MnPdPt4As (P4/mmm, No. 123) / r2SCAN / lightness in the CIE L*a*b* color space 83 / a* (CIELAB colour) 1 / b* value 2 / metric chroma C*ab 2
Cs4UGe8O20 (P2_1/c, No. 14) / r2SCAN+U / electron effective mass m* 0.51 m₀
VCo2Ni (R-3m) / r2SCAN / formation energy -0.11 eV atom⁻¹
C12H23PSe (P-1, No. 2) / r2SCAN+rVV10 / average volume per atom 8.2 Å³ per atom
SrYAg10 (Pmmm, No. 47) / r2SCAN / volume-normalised absorption cross-section of a small spherical particle in water over 400–700 nm 45 μm²/μm³ / volume-normalised absorption cross-section of a small spherical particle in water over 700–1350 nm 3.0 μm²/μm³
KCeP4O12 (P2_1/c, No. 14) / r2SCAN+U shifted to the HSE06 gap / static refractive index n(0) 1.55 / ion-clamped dielectric constant 2.41 / refractive index at a wavelength of 589 nm 1.56 / optical anisotropy Δn in the long-wavelength limit 0.029 / Δn(589 nm) 0.030 / νd 96
ordered Ba0.5Ca0.5PdAl2 (Amm2, No. 38) / r2SCAN / Ba 5p electron count per atom (filled states) 5.9 / centroid of the occupied Ba 5p PDOS (EF = 0) -13.64 eV / Pd 4d electron count per atom (filled states) 9.4 / centroid of the occupied Pd 4d PDOS (EF = 0) -3.87 eV / Al 3p electron count per atom (filled states) 2.5 / centroid of the occupied Al 3p PDOS (EF = 0) -2.62 eV
Ca3ZnGa3 (C2/m, No. 12) / r2SCAN / calculated VBM–CBM gap 0.00 eV
Ca2Pt2Cu (C2/c, No. 15) / r2SCAN / Im ε_inter at ħω = 0.5 eV 44 / Im ε_inter at ħω = 0.75 eV 39 / Im ε_inter at ħω = 1 eV 23 / Im ε_inter at ħω = 1.25 eV 16 / Im ε_inter at ħω = 1.5 eV 15 / Im ε_inter at ħω = 2 eV 14
Ag2FeNpO6 (C2/m) / r2SCAN+U / formation energy -1.57 eV atom⁻¹
Zr4Ru3Cu (Pmmm, No. 47) / r2SCAN / D(EF) 0.49 per eV per atom
V4MoRu3 (Pmmm, No. 47) / r2SCAN / lightness in the CIE L*a*b* color space 83 / a* (CIELAB colour) 1 / b* value -1 / metric chroma C*ab 2
Pd3Pt4In (C2/m, No. 12) / r2SCAN / palladium 4d density of states at the Fermi energy per eV per palladium atom 1.08 / platinum 5d density of states at the Fermi energy per eV per platinum atom 1.18 / indium 5s density of states at the Fermi energy per eV per indium atom 0.048 / indium 5p density of states at the Fermi energy per eV per indium atom 0.18
Ni(NH3)2C2O4 (C2/c, No. 15) / r2SCAN+U+rVV10 / electron effective mass along c 2.1 m₀ / electron effective mass along b 5.3 m₀
CsYbI3 (Pnma) / r2SCAN+rVV10 / iodine 5p band centre (filled states only, valence band top at zero) -4.24 eV
Cu2Ag3Au4 (C2/m, No. 12) / r2SCAN / unscreened intraband plasma energy 7.90 eV / lowest principal unscreened plasma frequency 7.38 eV / −ε1/ε2 at 633 nm 3.1 / total solar absorptance of an opaque surface 19 % / daylight transmittance of a 10 nm film 50 % / width of the hyperbolic frequency range 0.00 eV
Mg3Au4Ga4 (Immm, No. 71) / r2SCAN / mean atoms-in-molecules (AIM) charge on Mg 1.60 e / mean atoms-in-molecules (AIM) charge on Au -1.58 e / mean atoms-in-molecules (AIM) charge on Ga 0.38 e
Pd2Pt5Sn (Pbam, No. 55) / r2SCAN / unscreened intraband plasma energy 3.86 eV / lowest principal unscreened plasma frequency 3.27 eV / lowest plasmon energy 23.51 eV / −ε1/ε2 at 633 nm 0.60 / total solar absorptance of an opaque surface 30 % / daylight transmittance of a 10 nm film 21 %
ZrNi9Sn2 (P4/mmm, No. 123) / r2SCAN / width of the hyperbolic frequency range 0.00 eV / average interband ε₂ between 800 and 2500 nm 55
NH4Zn(NH3)PO4 (P21/c) / r2SCAN+rVV10 / C11 60.3 GPa / C12 23.1 GPa / C13 31.7 GPa / C22 63.9 GPa / C23 16.7 GPa / C33 56.5 GPa
Mg2In8Bi (P4/mmm, No. 123) / r2SCAN (remark: metallic, and in good metals electrons carry most of the heat) / ratio of bulk to shear moduli (K/G) 5.64 / longitudinal sound velocity 2.79 km s⁻¹ / transverse speed of sound 1.06 km s⁻¹ / average speed of sound 1.20 km s⁻¹ / ΘD 120 K / minimum lattice thermal conductivity 0.31 W/m-K
Sr2CuAgN (P4/mmm, No. 123) / r2SCAN / worst-axis resistivity scaling figure of merit ρ0 × λ 27.2 ×10⁻¹⁶ Ω m²
FeAgGa (P4/nmm, No. 129) / r2SCAN (remark: metallic, and in good metals electrons carry most of the heat) / ratio of bulk to shear moduli (K/G) 2.56 / longitudinal sound velocity 4.49 km s⁻¹ / transverse speed of sound 2.28 km s⁻¹ / average speed of sound 2.55 km s⁻¹ / ΘD 311 K / minimum lattice thermal conductivity 0.85 W/m-K
Sr3Ag2Ge3 (Cmcm, No. 63) / r2SCAN / volume-normalised absorption cross-section of a small spherical particle in water over 400–700 nm 17 μm²/μm³ / volume-normalised absorption cross-section of a small spherical particle in water over 700–1350 nm 7.2 μm²/μm³
AgCd2GaSe2S2 (Cm, No. 8) / GW (G0W0 from r2SCAN) / calculated Eg (direct) 1.15 eV / quasi-particle pole strength at the valence band top 0.75 / quasiparticle renormalization factor Z at the CBM 0.78 / calculated fundamental gap including spin–orbit effects 1.13 eV / calculated direct gap Eg,dir with spin-orbit coupling included 1.13 eV
KTlSeO3 (P-3m1, No. 164) / r2SCAN / distance to the convex hull 6 meV atom⁻¹ / cohesive energy 3.58 eV atom⁻¹ / density 5.25 g/cm3 / spin-orbit-corrected formation energy per atom -1.222 eV atom⁻¹
Rb3TcCl7 (Cm) / r2SCAN+rVV10 / formation energy -1.76 eV atom⁻¹
RbPaH2Cl8 (P-1) / r2SCAN+rVV10 shifted to the HSE06 gap / direct-transition absorption onset at α = 1 × 10⁴ cm⁻¹ 4.56 eV / calculated absorption onset relative to the band gap 0.28 eV / direct-transition absorption onset at α = 10 × 10⁴ cm⁻¹ 4.65 eV / α at 589 nm (direct transitions only) 0.00 per μm / limiting efficiency of a 0.5-micrometre-thick solar cell based on the direct absorption spectrum 0.0 %
Cu3TeS3F (R3m, No. 160) / r2SCAN shifted to the HSE06 gap / static refractive index n(0) 2.89 / ion-clamped dielectric constant 8.35 / refractive index at a wavelength of 589 nm 3.84 / optical anisotropy Δn in the long-wavelength limit 0.456 / Δn(589 nm) 1.355 / direct-transition absorption onset at α = 1 × 10⁴ cm⁻¹ 1.86 eV
C3H3N3S3 (P-1) / r2SCAN+rVV10 / average volume of carbon atoms by Bader partitioning 7.6 Å³ / average volume of hydrogen atoms by Bader partitioning 2.9 Å³ / average volume of nitrogen atoms by Bader partitioning 12.9 Å³ / average volume of sulfur atoms by Bader partitioning 29.6 Å³
Fe2MoO4 (C2/m, No. 12) / r2SCAN+U shifted to the HSE06 gap / calculated absorption onset relative to the band gap 0.04 eV / direct-transition absorption onset at α = 10 × 10⁴ cm⁻¹ 2.15 eV / α at 589 nm (direct transitions only) 8.2 per μm / limiting efficiency of a 0.5-micrometre-thick solar cell based on the direct absorption spectrum 26.5 %
Sr4LaZn5 (P4/mmm, No. 123) / r2SCAN / total magnetic moment per atom 0.03 μB/atom